Computed values

| Crystal | Symmetry | Case | Theory | Remark | Result |
|---|---|---|---|---|---|
| the reaction Al(CH3)3* + RuF5* → Al(CH3)3F* + RuF4* on Al/Ru-terminated RuAl(110) | - | - | harmonic transition-state theory on RPBE//rev-vdW-DF2 | only an estimate, as no saddle converged | 200 °C forward rate constant per site at unit coverages, log10(k/s⁻¹) 0.8; 300 °C forward rate constant per site at unit coverages, log10(k/s⁻¹) 2.7; 400 °C forward rate constant per site at unit coverages, log10(k/s⁻¹) 4.0 |
| α-cristobalite SiO2(101) with 4.9 single silanols per nm² | - | band of the symmetric In-C stretch of CH3 bonded to In (one mode per cell) at the reacting site after the step Hf-O-H* + InMe3 → Hf-O-InMe2* + CH4 (earlier: HfCl4 binds at O-H and loses Cl as HCl, then H2O replaces the grafted group's Cl with OH, releasing HCl (three times)), 1.6 nm² cell | rev-vdW-DF2 | the product may have lower forms | mean bond distance of the stretching bonds 2.151 Å |
| gaseous (CF3)2C=CH2 | - | name: hexafluoroisobutene | G0W0@ωB97X-D3(BJ)//ωB97X-D3(BJ) | not checked against measurements | binding energy of occupied level 11, counted from the highest, with levels of like energy grouped 20.5 eV; binding energy of occupied level 12, counted from the highest, with levels of like energy grouped 20.7 eV; binding energy of occupied level 13, counted from the highest, with levels of like energy grouped 20.9 eV; binding energy of occupied level 14, counted from the highest, with levels of like energy grouped 21.9 eV; binding energy of occupied level 15, counted from the highest, with levels of like energy grouped 24.1 eV; binding energy of occupied level 16, counted from the highest, with levels of like energy grouped 24.2 eV |
| pseudomorphic Si0.5Ge0.5 on Si(001) | - | Ge atom (bonded to 2 Si at 2.40 to 2.41 Å and 2 Ge at 2.43 to 2.44 Å; 3.9 Å from the defect's centre; 4.9 Å into the Si0.5Ge0.5 from the interface) at a Si vacancy (charge -1; spin moment 1 μB; 2.1 Å into the Si0.5Ge0.5 from the interface) in a stack | r2SCAN ΔSCF on HSE06 geometries | atoms' shifts narrowly missed their lab check; one small model of the interface; the mean of any spin-split line | Ge 2p core-level shift relative to the same atom in the defect-free structure -0.32 eV |
| H-saturated Ge(100)-2×1 (two H per dimer, one on each Ge) | - | band of the Ge-N stretch of N bonded to two C and Ge (mixed with the motion of the slab's own bonds; the lower in wavenumber of 2 such; one mode per cell) at the reacting site after the step Ge-H* + Hf(NEtMe)4 → Ge-NEtMe* + HfH(NEtMe)3, supercell cross-section 1.3 nm² | r2SCAN+rVV10 | not checked against measurements; the product may have lower forms | out-of-plane IR intensity per cell 2.5 km/mol |
| SiH3SiH2 on δ-Ni2Si(100) in the b < a < c setting, Ni-terminated, precovered with CH2CHCH2 (2.9 nm⁻²) | - | cell cross-section 1.05 nm^2 | RPBE//rev-vdW-DF2 | the same calculation in rev-vdW-DF2 missed its lab check on clean surfaces; the layer rearranges into a higher form than its reference, and a lower one may exist; an adsorbate has partly split | formation energy (reference species: SiH4(g), H2(g)) -0.47 eV |
| PH3 adsorbed on Al-terminated NiAl(100) | - | - | optB88-vdW//rev-vdW-DF2 | the same calculation in rev-vdW-DF2 missed its lab check | adsorption energy (negative values indicate binding) -0.88 eV |
| protolytic equilibrium [Ca(C3H2O4)(H2O)7] ⇌ H⁺ + [Ca(C3H2O4)(OH)(H2O)5]⁻ + H2O in aqueous medium | - | ligand, in any protonation state: malonate | PBE0-D3(BJ)/SMD//B3LYP-D4 with 12 explicit outer waters | the same calculation in ωB97M-V/SMD missed its lab check; the method's mean absolute error on like measurements is 2.2 log units | acid dissociation exponent at 25 °C 10.5 |
| SiI2CH2CHCH2 adsorbed on Co/Si-terminated CoSi2(110) | - | - | rev-vdW-DF2 | some starts fell apart, so it may be short-lived | closest C(ads)–Si(surf) contact 1.93 Å; closest Si(ads)–Co(surf) contact 2.19 Å; shortest bond between an Si atom of the adsorbate and an Si atom of the surface 2.89 Å; closest I(ads)–Co(surf) contact 2.68 Å; closest I(ads)–Si(surf) contact 3.02 Å; maximum C-C bond length within the adsorbate 1.54 Å |
| V-doped 4H-SiC (P6₃mc, 1.3×10²¹ cm⁻³, 2.78% of Si sites substituted) | - | ordered neutral k-site dopants, 4 C neighbors, undoped-host lattice (r2SCAN), site sym. m, w/o SOC | TASK on r2SCAN geometries | not checked against measurements; another form is close in energy, and other methods may prefer it | computed energy centroid of the third-lowest spin-majority defect band in the gap relative to the valence-band edge 2.78 eV; computed bottom of the third-lowest majority-spin impurity band in the gap (above the valence band edge) 2.58 eV; computed top of the third-lowest majority-spin impurity band in the gap (above the valence band edge) 3.11 eV; filling fraction of the third-lowest majority-spin impurity band inside the gap 0.0 %; share on V of the third-lowest majority-spin impurity band in the gap 58 %; share on V's neighbors of the third-lowest majority-spin impurity band in the gap 10 % |
| gaseous SbCl3(NMe3) | - | name: trichloro(trimethylamine)antimony | G0W0@ωB97X-D3(BJ)//ωB97X-D3(BJ) | - | binding energy of occupied level 1, counted from the highest, with levels of like energy grouped 9.3 eV |
| hydroxylated monoclinic HfO2(001), with 7.6 bridging OH per nm², then modified (OH replaced by F: 0.9 per nm²) | - | recoil ejection of HfF from the surface, outward-normal kick to the whole HfF group incl. shared ligands, 5 Hf-O and 1 F-Hf bonds to the surface, Hf 1.75 Å below the highest atom, 1.06 nm² cell, 0 K, one trajectory, 17.99 eV recoil, departing fragment = kicked atoms plus ligands that stayed on them, minus any that broke away | r2SCAN molecular dynamics | may be off, as the trajectory didn't conserve energy well | kinetic energy of the leaving fragment in the normal direction, t = 136.3 fs 1.77 eV; kinetic energy of the leaving fragment in the normal direction, t = 174.91 fs 1.94 eV; kinetic energy of the leaving fragment in the normal direction, t = 212.19 fs 1.55 eV; kinetic energy of the leaving fragment in the normal direction, t = 255.49 fs 1.29 eV; kinetic energy of the leaving fragment in the normal direction, t = 302.3 fs 1.28 eV; kinetic energy of the leaving fragment in the normal direction, t = 355.9 fs 0.88 eV |
| vitreous InGaZnO4 | - | reaction Zn-O + H2S → Zn-SH + H-O of one molecule with one Zn-O bond, at one 1.97 Å bond picked for a low transition state and for a low product, with the attacked Zn bonded to 4 O, and the leaving O to 2 Zn and 2 In at angles of 84°, 113° and 166° to the bond | r2SCAN+rVV10 | not checked against measurements; a learned potential made the glass; other bonds change too; the search is unsure in glasses with a metal | energy of the pre-reaction complex relative to the gas-phase molecule and the bare glass 0.98 eV |
| non-crystalline In–Ga–Zn oxide with [In]:[Ga]:[Zn] = 2:1:2 | - | In atom (with a share of the trapped electrons; neighbours O at 2.09, 2.16 and 2.19 Å; nearest metal Zn at 2.71 Å; 2.82 Å from the defect) at an O vacancy holding one H (charge -1; as H on metal; the missing O was bonded to 1 Ga and 3 Zn; nearest metals Zn at 1.7 Å, Ga at 2.1 Å, Zn at 2.5 Å, Zn at 2.8 Å and In at 2.8 Å) | LAK on r2SCAN geometries | such values missed their lab check, which had only other elements; a learned potential made the glass; it may ionize in a larger cell; metals trap two of the electrons, and in HSE06 such forms are almost never as stable as charge +1 | ¹¹⁵In nuclear quadrupole coupling constant (C_Q) 287 MHz; quadrupole asymmetry parameter η 0.04 |
| isolated W_ad on Cu(111) (biaxial tension, ε = 1.5%) | - | - | RPBE | the same calculation in r2SCAN+rVV10 missed its lab check on metal adatoms | energy change on adsorbing an isolated atom on the surface (negative if bound) -2.624 eV |
| non-crystalline In–Ga–Zn oxide with [In]:[Ga]:[Zn] = 1:4:1 | - | Ga atom (with a share of the trapped electrons; neighbours O at 1.89, 1.94 and 2.01 Å; nearest metal Ga at 2.56 Å; 1.5 Å from the defect) at an O vacancy holding one H (charge -1; as H on metal; the missing O was bonded to 3 Ga and 1 Zn; nearest metals Ga at 1.5 Å, Ga at 1.8 Å, Zn at 2.2 Å, Ga at 2.4 Å and Zn at 3.4 Å) | LAK ΔSCF on r2SCAN geometries | not checked against measurements; a learned potential made the glass; it may ionize in a larger cell; metals trap two of the electrons, and in HSE06 such forms are almost never as stable as charge +1; without the cell's charged background, about 0.2 eV higher per unit of positive charge | gallium 2p core-level binding energy minus its mean value in the film without defects -0.79 eV |
| otherwise H-terminated diamond (110) surface | - | reaction H(g) + SiH3* → SiH2* + H2(g) (abstraction by a radical) at a surface C atom, H adsorbed on a neighbouring C atom, 1.07 nm² slab cell | r2SCAN+rVV10 | not checked against measurements | reactant adsorption energy (negative if bound) -0.07 eV; reaction energy from separated reactants to separated products -0.91 eV; ΔE_rxn from the separated reactants to the adsorbed products, prior to desorption -0.96 eV; energy cost of desorbing the gaseous product from the surface 0.05 eV |
| non-crystalline In–Ga–Zn oxide with [In]:[Ga]:[Zn] = 1:3:2 | - | O atom (bonded to 2 Ga and 1 Zn; 3.19 Å from the defect) at an O vacancy (charge 0; the missing O was bonded to 1 In and 2 Ga; nearest metals Ga at 1.8 Å, In at 1.8 Å, Ga at 2.8 Å, Ga at 3.3 Å and Zn at 3.3 Å) | LAK on r2SCAN geometries | such values missed their lab check; a learned potential made the glass; the sign means little, as η is near 1 | ¹⁷O quadrupole coupling constant (C_Q) -3.46 MHz |
| Ta2AlC | No. 194 | Na(i) | PBEsol on r2SCAN geometries | not checked against measurements; it pushes an atom of Al off its site | E_sol(Na) vs. bulk Na 4.73 eV |
| amorphous Y2O3 | - | reaction Y-O + NH3 → Y-NH2 + H-O of one molecule with one Y-O bond, at one 2.19 Å bond picked for a low transition state, with the attacked Y bonded to 6 O, and the leaving O to 3 Y at angles of 113° and 124° to the bond | r2SCAN+rVV10 | a learned potential made the glass; other bonds change too; includes a lasting rearrangement of the glass | zero-point vibrational energy correction for the pre-reactive complex with respect to the separated molecule and glass 0.12 eV |
| near-interface O vacancy in Al2O3/Al0.25Ga0.75N(0001) | - | 1.7 Å into the amorphous Al2O3 from interface 2, the N face, (000-1), of Al0.25Ga0.75N against Al2O3, total charge +1, reaction: H in the O vacancy → the vacancy + H on a nearby anion | DFT-r2SCAN | one path at one site in one model; a higher saddle may be missing; the products have a lower arrangement; only H's modes are counted, with one too many at the saddle; not checked against measurements | ΔZPE of the forward barrier for H 0.089 eV; ZPE correction to E_a,fwd with D in place of H 0.063 eV; zero-point energy correction to the reverse barrier for hydrogen -0.028 eV; change in reverse barrier height due to zero-point energy, D case -0.020 eV; ZPE correction to the reaction energy (H) 0.118 eV; ZPE correction to ΔE_rxn with D in place of H 0.083 eV |
| HfB2 | P6/mmm | Sn migration by the interstitial mechanism | optB86b-vdW on r2SCAN geometries | not checked against measurements | migration barrier within the (001) plane 3.31 eV; upper bound on the migration barrier for three-dimensional diffusion 6.10 eV; E_int − E_min, with E_int for the true interstitial and E_min for the lowest-energy form, on a host site 5.21 eV; direct interstitial hopping barrier (no intermediate substitutional configuration) 0.93 eV |
| hydroxylated wurtzite ZnO(0001) (5.6 bridging OH/nm²) | - | surface O atom (bonded to 3 Zn, and to In of the adsorbate; level with the adsorbate-free surface's top heavy atom; one of 2 alike) beside the adsorbed product of the step O-H* + O-InMe2* → (O)2InMe* + CH4 (earlier: InMe3 binds at O-H and loses Me as CH4), 0.92 nm⁻² coverage | r2SCAN on r2SCAN+rVV10 geometries | the slab has an unscreened polarization field; the product may have lower forms | initial-state Bader charge of O (no core hole) -1.29 e; final-state Bader charge of O, including the core-hole charge -0.81 e; full span of initial-state O 1s XPS shifts within the set of like atoms (highest − lowest) 0.11 eV |
| beryllium (Be) | No. 194 | under uniaxial tension along [10-10], all other stress components relaxed | DFT-r2SCAN | - | tensile stress (true) at 15% extension 31.1 GPa; tensile stress (true) at 17.5% extension 32.3 GPa; tensile stress (true) at 20% extension 32.7 GPa; tensile stress (true) at 22.5% extension 32.6 GPa; tensile stress (true) at 25% extension 32.1 GPa; tensile stress (true) at 27.5% extension 31.4 GPa |
| rhombohedral lanthanum aluminum oxide | No. 167 | Ni(i) | G0W0 from r2SCAN + r2SCAN relaxation energies | a lower state may be missing; less sure for a partly filled d or f shell; r2SCAN misplaces the host's 4f levels; the host's gap may be too narrow; not converged with the cell's size; not checked against measurements | transition level ε(2+/+) measured from the VBM 2.62 eV; transition level ε(+/0) measured from the VBM 4.99 eV |
| reaction 2 Cu(s) + Cu(P(CH3)3)(acac)(g) → Cu3P(s) + 3 C(s) + CO2(g) + 4 CH4(g) | - | acac: acetylacetonate | rev-vdW-DF2 | this method missed its lab check, putting depositions too far uphill | reaction energy (electronic) -2.34 eV; free energy of reaction, ΔG_r, at 200 °C and a partial pressure of 1 bar for each gas -4.97 eV; free energy of reaction, ΔG_r, at 300 °C and a partial pressure of 1 bar for each gas -5.47 eV; free energy of reaction, ΔG_r, at 400 °C and a partial pressure of 1 bar for each gas -5.94 eV |
| a-GaZnO (Ga:Zn = 1:5) | - | Zn atom (bonded to 4 O at 1.95 to 2.05 Å), pristine, quenched model 5 | r2SCAN with semicore states | such values missed their lab check; a learned potential made the glass | electric quadrupole interaction constant C_Q(⁶⁷Zn) 23.6 MHz |
| Si(100)-(2×1) with two H atoms per dimer, one at each end | - | C atom (in C5H12CuNO; bonded to 3 H and C) of the adsorbed product of the step Si-H* + Cu(dmap)2 → Si-Cu(dmap)* + Hdmap (dmap = 1-dimethylamino-2-propoxo), 0.85 nm⁻² coverage | PBEsol ΔSCF on r2SCAN+rVV10 geometries | not checked against measurements; the product may have lower forms | C 1s chemical shift referenced to the carbon atom bonded to 4 H in the free CH4 molecule -1.61 eV |
| the reaction Ru(Me-amd)2(CO)2* → Ru(CH3NC(CH3)NCH2)(Me-amd)(CO)2* + H* on Ru(10-15) precovered with 10.6 B per nm² | - | 1.69 nm² cell, Me-amd: N,N'-dimethylacetamidinate | harmonic transition-state theory on RPBE//rev-vdW-DF2 | the barrier may be far too high, as the path may not begin at the reactant's lowest pose; the surface itself rearranges; the search may have missed a lower arrangement of the layer; may be too fast, as any rise to the separated fragments isn't counted | log₁₀ of the surface reaction probability per collision from the gas phase at 300 °C -8.5 |
| tantalum monocarbide (TaC) | No. 225 | vacancy-mediated migration of Fe, Ta sublattice, paired with V_Ta, rich limits at the elemental references or the onset of spontaneous vacancy formation, other compounds not considered | optB86b-vdW on r2SCAN geometries | the same calculation in r2SCAN missed its lab check; diffusion in real samples may be far faster | diffusion activation energy at the equilibrium vacancy concentration under Ta-rich conditions 7.44 eV; diffusion activation energy at the equilibrium vacancy concentration under C-rich conditions 6.84 eV |
| cubic BAs | F-43m | As on B's site next to interstitial H, charge -1, C3v symmetry, local vibrational mode: the highest of 2, mainly a stretch of As-H | DFT-r2SCAN | the neighbours' giving way would lower it by roughly 2% | anharmonic fundamental frequency in the independent-mode approximation 1785 1/cm; anharmonic first-overtone frequency 3506 1/cm; anharmonic fundamental frequency with H replaced by D 1281 1/cm; anharmonic isotopic frequency ratio ν_H/ν_D 1.393; relative frequency shift due to anharmonicity Δν_anh/ν_harm -3.8 % |
| reaction Rh(cod)(Cp)* → Rh(cod)* + (Cp)* on Rh(111) precovered with 1.3 (Cp) per nm² | - | 1.57 nm² cell, cod: 1,5-cyclooctadiene | harmonic transition-state theory on rev-vdW-DF2 | this method missed its lab check on clean surfaces' barriers; the path may rise further; only an estimate, as no saddle converged; may be too fast, as any rise to the separated fragments isn't counted | log10 of the forward rate constant in s⁻¹ at 200 °C 7.2; log10 of the forward rate constant in s⁻¹ at 300 °C 8.2; log10 of the forward rate constant in s⁻¹ at 400 °C 8.9 |